Computed values

optB88-vdW run on TiMoN in I41md, (110) surface, 5.9 Å film (remark: doubtful: it includes the strain energy of another functional's geometry) finished: surface energy = 2.92 J/m2